Formula & Case & Theory & Remark & Energy relative to the same capacitor with a polar film [meV per formula unit] \\
\hline
a shorted capacitor of tetragonal (P42/nmc) Hf0.5Zr0.5O2 (100) between Rh(110) electrodes & 8 cation planes thick, ordered alloy, clamped to the polar phase's lattice, pseudocubic indices, fourfold axis in the plane along the polar phase's long axis, fcc Rh strained to fit the film, abrupt single-domain model & LDA on r2SCAN+rVV10 geometries & not checked against measurements; the film didn't stay uniform, so its phase and any polarization are only the starting ones & 70 \\